{"compound": "ordered Sn0.5Ge0.5Se0.5Te0.5", "space_group": "R3m", "system": "(0001)-plane biaxial strain: -3%", "method": "DFT (PBEsol)", "strain energy [meV atom⁻¹]": 13.89, "average of the two in-plane principal stresses (tension taken as positive) [GPa]": -2.818}